Computed values

Task: estimate the PBEsol result for Sn2CGe (P6_3mc, No. 186).
Answer: bulk modulus 72 GPa

Q: What does PBE give for ordered Hf0.5Ti0.5S2 (Pc, No. 7)?
A: The bulk modulus is 90 GPa.

Task: estimate the GFN1-xTB (tight binding) result for ordered W0.5Mo0.5SSe (Pm, No. 6) (remark: doubtful: it relaxed to a cell whose proportions differ from the given one's by over 8%).
Answer: bulk modulus 55 GPa

Task: estimate the PET-MAD-S 1.6 (machine-learned potential) result for Hf4WC5 (Immm, No. 71).
Answer: bulk modulus 246 GPa

Task: estimate the EAM (force field) result for L10 NiPd (P4/mmm).
Answer: bulk modulus 155 GPa

Task: estimate the PET-OMat-S+D3(BJ) (machine-learned potential) result for ordered In0.5Ga0.5Se0.5Te0.5 (Pm, No. 6).
Answer: bulk modulus 28 GPa

Q: What does PET-OMat-S (machine-learned potential) give for rock-salt YN (Fm-3m)?
A: The bulk modulus is 154 GPa.

Task: estimate the MACE-MPA-0 (machine-learned potential) result for ordered PtGe0.5Si0.5 (P2_1/m, No. 11).
Answer: bulk modulus 171 GPa

Q: What does MACE-MPA-0 (machine-learned potential) give for FeNiSn2 (P6/mmm, No. 191)?
A: The bulk modulus is 105 GPa.

Q: What does PBE give for RuCoGaAl (P4mm, No. 99)?
A: The bulk modulus is 189 GPa.

Task: estimate the PET-OMAD-S+D3(BJ) (machine-learned potential) result for zinc-blende ZnS (F-43m, No. 216).
Answer: bulk modulus 81 GPa
In the lab, it shows a bulk modulus of 77 GPa (zincblende, low-temperature limit).

Task: estimate the PET-OMat-S (machine-learned potential) result for ordered Ba0.25Sr0.75Pb (Cm, No. 8).
Answer: bulk modulus 27 GPa

Q: What does PBE give for ordered Mg0.875Zn0.125 (P-6m2, No. 187)?
A: The bulk modulus is 38 GPa.

Q: What does PBEsol give for MgIn2Sn (Cmmm, No. 65)?
A: The bulk modulus is 46 GPa.

Q: What does MACE-MPA-0 (machine-learned potential) give for ScGaBiAlO6 (R3)?
A: The bulk modulus is 139 GPa.

Q: What does PET-MAD-S 1.6 (machine-learned potential) give for HfTaTi2Ge4Si4 (C222, No. 21)?
A: The bulk modulus is 129 GPa.

Task: estimate the MACE-MPA-0 (machine-learned potential) result for Al7P2As2Sb3 (R3m, No. 160).
Answer: bulk modulus 70 GPa

Task: estimate the PBEsol result for ordered Zn0.75Cd0.25O (Pm-3m, No. 221).
Answer: bulk modulus 172 GPa

Task: estimate the MACE-MPA-0 (machine-learned potential) result for Sc4InGa (P-6m2).
Answer: bulk modulus 68 GPa

Q: What does PET-OMat-S (machine-learned potential) give for InGaS3 (R3c)?
A: The bulk modulus is 67 GPa.

Q: What does MACE-MPA-0 (machine-learned potential) give for ordered ScAl0.5In0.5O3 (R3, No. 146)?
A: The bulk modulus is 168 GPa.

Task: estimate the MACE-MPA-0 (machine-learned potential) result for Fe8CN (Fm-3m, No. 225).
Answer: bulk modulus 225 GPa

Task: estimate the PBE+D3(BJ) result for NbSeSBr2 (Cm, No. 8).
Answer: bulk modulus 26 GPa

Task: estimate the PBE result for CsTlClBr (P4mm, No. 99).
Answer: bulk modulus 11 GPa

Task: estimate the PBEsol result for Nb5CN4 (I4/m, No. 87).
Answer: bulk modulus 326 GPa

Q: What does PET-OMat-S (machine-learned potential) give for PtNiGeSi (Pmn2_1, No. 31)?
A: The bulk modulus is 147 GPa.

Q: What does SevenNet-0 (machine-learned potential) give for Al5InSbAs4P (Cm, No. 8)?
A: The bulk modulus is 63 GPa.

Task: estimate the PET-OMAD-S+D3(BJ) (machine-learned potential) result for W5S6Se4 (Cm).
Answer: bulk modulus 75 GPa

Q: What does MEAM (force field) give for Co3Pd2 (C2/m)?
A: The bulk modulus is 279 GPa.

Q: What does PBEsol give for LaYP2O8 (I-4m2, No. 119)?
A: The bulk modulus is 133 GPa.

Q: What does PET-MAD-S 1.6 (machine-learned potential) give for CdHg3Te4 (P-43m)?
A: The bulk modulus is 38 GPa.

Q: What does rigid-ion Morse (force field) give for Mg2Ti3SnO10 (Cm)?
A: The bulk modulus is 160 GPa.